First-principles data

1. hydroxylated α-cristobalite SiO$_2$(101) (single silanols, 4.9 OH/nm²), band of the scissor of CH2 bonded to two C (mixed with the antisymmetric deformation of CH3 bonded to C; one mode per cell) at the reacting site after the step O-H* + Si(nPr)Cl3 → O-Si(nPr)Cl2* + HCl, supercell cross-section 1.6 nm²: r2SCAN+rVV10 (remark: the product may have lower forms) portion of the band attributable to the stated motion 68 %
2. Si(100)-(2×1):H with one H bonded to each Si of every dimer, band of the rock of CH3 bonded to Si (mixed with the antisymmetric Si-C stretch of CH3 bonded to Si; the 2nd highest in wavenumber of 3 such; 2 modes per cell) at the reacting site after the step Si-H* + SiMe3(NMe2) → Si-SiMe3* + HNMe2, supercell cross-section 1.2 nm²: r2SCAN+rVV10 (remark: the product may have lower forms) portion of the band attributable to the stated motion 61 %